Task: estimate the N12 result for B₂Al₅As₄Sb₃ (R3m, No. 160).
Answer: wavenumber of the lowest-lying optical phonon at the Brillouin zone centre (negative if imaginary) 36.57 cm⁻¹

Task: estimate the hybrid DFT (HSE06) result for Zr₃C₂N (P3̄m1, No. 164).
Answer: density of electronic states g(E) within roughly 0.2 eV on either side of the Fermi level 0.141 states/eV per atom

Q: What does MACE-MPA-0 (machine-learned potential) give for AlGa₂InSb₄ (Amm2, No. 38) (remark: without LO-TO splitting)?
A: The maximum zone-center phonon frequency (no LO-TO splitting) is 283 cm⁻¹.

Task: estimate the DFT (PBEsol) result for PbCdSb₂ (I4̄2d, No. 122).
Answer: density of electronic states g(E) within roughly 0.4 eV on either side of the Fermi level 0.199 states/eV per atom and maximum phonon frequency at Γ (simulation cell) 160.1 cm⁻¹

Q: What does OFR2 give for Sc2Ru3In (Cmmm)?
A: The enthalpy of formation is -0.4 eV/atom.

Task: estimate the hybrid DFT (HSE06) result for Al₃GaPN₃ (Pm, No. 6) (remark: doubtful).
Answer: calculated minimum direct energy gap 0.406 eV

Q: What does DFT (PBEsol) give for Mg2AsN3 (Cmc21)?
A: The harmonic average of the effective mass of holes over crystal directions is 1.288 m0, the polycrystalline shear modulus in the Voigt-Reuss-Hill approximation is 70.47 GPa, the Young's modulus E in the Hill approximation is 180.1 GPa, the νH is 0.278 and the vL (polycrystal) is 7.754 km s⁻¹.

Task: estimate the DFT (r2SCAN) result for GaFrO₂ (I4̄2d, No. 122).
Answer: bulk elastic modulus 75 GPa

Q: What does hybrid DFT (HSE06) give for Na2PtSe2 (Cmc21) (+2.4% uniaxial strain along [010], other dimensions held)?
A: The wavenumber of the lowest-lying optical phonon at the Brillouin zone centre (negative if imaginary) is 17.57 cm⁻¹.

Task: estimate the DFT (PBEsol) result for PtAgMo (I4mm, No. 107).
Answer: C13 158.6 GPa, C33 287.6 GPa, C44 100.8 GPa, Drude ħω_p (rms average over x, y and z) 5.573 eV, intraband plasma energy for polarisation parallel to the basal plane 5.992 eV and orientation-averaged ρλ product 9.840 10⁻¹⁶ Ω m²

Task: estimate the rVV10 result for PtSn₂Zr₂S₁₀ (P3̄m1, No. 164).
Answer: enthalpy of formation -1.0 eV/atom

Task: estimate the v2-sregTM result for YGe₂NbO₈ (I4̄m2, No. 119).
Answer: harmonic average of the effective mass of holes over crystal directions 2.627 m0

Task: estimate the DFT (r2SCAN) result for Au₄V (I4/mmm, No. 139) (under biaxial strain of +3% in the (001) plane, other dimensions fixed).
Answer: wavenumber of the lowest-lying optical phonon at the Brillouin zone centre (negative if imaginary) 33.11 cm⁻¹

Task: estimate the DFT (r2SCAN) result for Co₂TaB₂ (I4/mmm, No. 139) (biaxially strained by -2.25% in the (110) plane).
Answer: lattice constant a 3.337 Å, c-axis lattice parameter 8.232 Å, volumetric mass density 11.61 g/cm3, nearest-neighbor distance averaged over all atoms 2.027 Å, minimum first-shell coordination distance d_min of Ta 2.485 Å and distance from Ta to its farthest first-shell neighbor 2.650 Å

Q: What does GAM give for RbICl₂ (P6₃/mmc, No. 194)?
A: The electron effective mass is 0.88 m0.

Task: estimate the DFT (r2SCAN) result for Al₉CuMoW (P312, No. 149).
Answer: density of electronic states g(E) within roughly 0.4 eV on either side of the Fermi level 0.448 states/eV per atom